Simulation summary

With RPBE, we obtain for the (0001) corundum V<sub>2</sub>O<sub>3</sub> surface (R-3c) (4.7 Å thick film) (remark: doubtful: it includes the strain energy of another functional's geometry) a surface energy of 1.27 J/m².
Calculations on the (010) surface of Li2PdO2 (Immm) (7.6 Å film) with PBEsol (remark: doubtful: it includes the strain energy of another functional's geometry) yield a surface energy of 0.69 J/m².
With PBEsol, we obtain for the (010) GaIn<sub>2</sub>As<sub>2</sub>Sb surface (Cm) (4.3 Å thick film) a surface energy of 0.43 J/m².
With SevenNet-0+D3(BJ) (machine-learned potential), we obtain for the (0001) GaInO<sub>3</sub> surface (R-3) (14.1 Å thick film) a surface energy of 1.33 J/m².